With r2SCAN+rVV10, we obtain for a gain peak (mostly the O-H stretch of weakly hydrogen-bonded OH bonded to Si; the 2nd highest in wavenumber of 4 such) in the infrared difference spectrum (after less before, reacting groups only, field normal to the surface, 20 cm-1 line width) of the step O-H* + MoOCl4 → O-MoOCl3* + HCl on alpha-cristobalite SiO2 (101) surface carrying 4.9 × 10¹⁴ single silanols/cm² (1.6 nm² per periodic cell) (remark: not checked against measurements; the product may have lower forms) an IR band strength gained per cell, quoted for a single line with the same peak height of 13 km/mol.
With r2SCAN+rVV10, we obtain for a gain peak (mostly the rock of CH3 bonded to N) in the infrared difference spectrum (after less before, reacting groups only, field normal to the surface, 20 cm-1 line width) of the step Ge-H* + Hf(NEtMe)4 → Ge-Hf(NEtMe)3* + HNEtMe on 2×1-reconstructed (100) face of germanium with one hydrogen atom chemisorbed on every dimer atom (1.3 nm² per periodic cell) (remark: not checked against measurements; this method's intensities are noisy on Si and Ge, and weak ones by twofold or more; the product may have lower forms) an IR band strength gained per cell, quoted for a single line with the same peak height of 12 km/mol.
With r2SCAN+rVV10, we obtain for a gain peak (mostly the scissor of NH2 bonded to Si) in the infrared difference spectrum (after less before, reacting groups only, field normal to the surface, 20 cm-1 line width) of the step N-H* + HfCp(NMe2)3 → N-Hf(C5H5)(NMe2)2* + HNMe2 on β-phase Si3N4 (0001) surface with areal densities of 6.0 NH2/nm² and 6.0 NH/nm² (1.5 nm² per periodic cell) (remark: not checked against measurements; the product may have lower forms) an IR band strength gained per cell, quoted for a single line with the same peak height of 9.3 km/mol.
With r2SCAN+rVV10, we obtain for a gain peak (mostly the Si-H stretch of SiH3 bonded to Si) in the infrared difference spectrum (after less before, reacting groups only, field normal to the surface, 20 cm-1 line width) of the step Si2H6(g) → Si2H5* + H* (at two bonded surface atoms (bare Si and bare Si)) on otherwise H-covered Si(110) (1.3 nm² cell) (remark: not checked against measurements; this method's intensities are noisy on Si and Ge, and weak ones by twofold or more; the product may have lower forms) an IR band strength gained per cell, quoted for a single line with the same peak height of 60 km/mol.
With r2SCAN+rVV10, we obtain for a gain peak (mostly the O-H stretch of hydrogen-bonded OH bonded to two Al) in the infrared difference spectrum (after less before, reacting groups only, field normal to the surface, 20 cm-1 line width) of the step O-H* + SiMe2(NMe2)2 → O-SiMe2(NMe2)* + HNMe2 on hydroxylated (0001) surface of α-Al2O3 at a bridging OH coverage of 15.3 nm⁻² (1.4 nm² per periodic cell) (remark: not checked against measurements; the product may have lower forms) an IR band strength gained per cell, quoted for a single line with the same peak height of 500 km/mol.
With r2SCAN+rVV10, we obtain for a gain peak (mostly the scissor of PH2 bonded to P) in the infrared difference spectrum (after less before, reacting groups only, field normal to the surface, 20 cm-1 line width) of the step PH3(g) + H* → PH2* + H2(g) (at a surface P atom; with one H on each dimer) on H-covered In0.5Ga0.5P(001)-2×2 (1.3 nm² cell) (remark: not checked against measurements; the product may have lower forms) an IR band strength gained per cell, quoted for a single line with the same peak height of 6.9 km/mol.